Computed values

[r2SCAN+rVV10] Cu2O(100) with 5.6 bridging OH per nm² (a model of copper's native oxide), reaction Ru(EtCp)(NC4H4) → C11H12NRu* + H* (by C-H scission; Ru(EtCp)(NC4H4) = (ethylcyclopentadienyl)(pyrrolyl)ruthenium), 1.43 nm² cell (remark: this method missed its lab check on barriers): Ea from the adsorbed state = 1.57 eV, ΔETS (vs. separated reactants) = 0.39 eV
[r²SCAN] Ti substituting for Ni at the Σ9 (221)[1-10] symmetric tilt grain boundary in CsCl-type NiAl, one solute per 0.74 nm² of GB, occupying the Ni site that is most compressed (remark: not checked against measurements): segregation energy relative to a substitutional site in bulk NiAl (negative = favorable segregation) = -0.64 eV
[HSE06] Ga dangling bond (backed by three N) with Si in place of the Ga near the interface of SiO2 on the polar faces of Al0.25Ga0.75N, Al₀.₂₅Ga₀.₇₅N side of interface 1 with SiO₂ (Al₀.₂₅Ga₀.₇₅N(0001), metal polarity), distance 0.6 Å (remark: one site in one model; its depth differs with its charge): integrated spin density in charge state +2 = 0.00 μ_B, shortest bond length of the Si atom, to N, charge state +2 = 1.716 Å, intrinsic atomic orbital (IAO) partial charge of Si in charge state +2 = 1.49 e
[ωB97X-D3(BJ)] gaseous YBr2(NH2), name: amidodibromoyttrium: net atomic charge of yttrium in the Hirshfeld scheme = 0.82 e, charge on each bromine atom by Hirshfeld partitioning = -0.29 e, Hirshfeld charge on the NH2 ligand = -0.23 e
[TASK] S vacancy with added 2 F near the interface of amorphous SiO2 on monolayer MoS2, distance to interface 1 = 1.5 Å, in 1L-MoS₂ (remark: one site in one model; shallow levels aren't counted; a nearby site is lower; a lower state of another sort isn't counted; the defect moves or rebonds away from this site; includes a wider rearrangement of the stack): thermodynamically stable charge state for a Fermi energy at the VBM of single-layer MoS₂ = 0.00 e, equilibrium charge state (EF at the 1L-MoS₂ CBM) = -1 e
[a collision-limit estimate on PBE0-D3(BJ)] gas-phase reaction AsMe2(OEt) → AsMe2 + OEt (remark: not checked against measurements): upper limit of log10 k∞ (k∞ in s⁻¹) at 200 °C = -11.3, upper limit of log10 k∞ (k∞ in s⁻¹) at 300 °C = -5.9, upper limit of log10 k∞ (k∞ in s⁻¹) at 400 °C = -2.1
[r²SCAN] amorphous In-Ga-Zn oxide (In:Ga:Zn = 1:3:2), O atom (bonded to 1 In and 2 Ga at 1.82 to 2.23 Å), defect-free, quenched sample 2 (remark: such values missed their lab check; a learned potential made the glass): ¹⁷O QCC (C_Q) = 6.05 MHz, ηQ = 0.27
[LDA] polar orthorhombic (Pca21) Hf0.5Zr0.5O2 with Ca on 3.12% of the cation sites and compensating vacancies on 1.56% of the O sites, stress-free, one quasi-random Zr16Hf15CaO63 cell, uniform polarization reversal with the polar and spacer layers swapping roles (remark: not checked against measurements): energy offset of the reversed-polarization state from the starting state, without dopant migration = 19.4 meV per formula unit, ferroelectric polarization Ps along c, half of the total reversal 2P_s = 52.0 μC/cm²
[DD-RSH-CAM] GeSi₃ (P-4m2), Ag dopant on a Si site, ordered alloy, host site 2g (neighbors: 2 × Si, 2 × Ge, ⟨d⟩ = 2.38 Å): d_min(Ag–Si), q = +1 = 2.48 Å, off-centre displacement of the Ag atom at charge +1 = 0.08 Å, d_min(Ag–Si), q = 0 = 2.41 Å, off-centre displacement of the Ag atom at charge 0 = 0.16 Å, d_min(Ag–Si), q = -1 = 2.41 Å, off-centre displacement of the Ag atom at charge -1 = 0.11 Å
[RPBE] diffusion of the Al vacancy along the (101)[010] symmetric tilt grain boundary in θ-CuAl2 (remark: not checked against measurements; a lower structure of the clean boundary exists): [010] migration barrier = 0.59 eV, [-101] migration barrier = 0.59 eV, lowest-direction migration energy relative to bulk = 0.08 eV, migration barrier in the easiest direction minus the bulk's, plus the segregation energy = -0.42 eV
[B2GP-PLYP-D3(BJ)//ωB97X-D3(BJ)] the gas-phase dissociative electron attachment e⁻ + iPr-fmd → CH3CHNCHNCH(CH3)2 + CH3⁻, parent molecule: the neutral radical of the N,N'-diisopropylformamidinato ligand (remark: not checked against measurements): thermodynamic threshold energy at 0 K = 0.97 eV
[HSE06 on r2SCAN geometries] amorphous InGaZnO4 of low density (5.24 g/cm³), Zn atom (bonded to 5 O; to 4 O without the defect; 2.46 Å from the defect) at interstitial H (charge -1; as a hydroxyl; nearest metals Ga at 2.4 Å, Zn at 2.5 Å, Zn at 2.5 Å, In at 2.6 Å and In at 3.1 Å) (remark: such values missed their lab check; a learned potential made the glass; metals trap two of the electrons, and in HSE06 such forms are almost never as stable as charge +1; includes a lasting rearrangement of the glass): QCC C_Q for Zn-67 = 33.8 MHz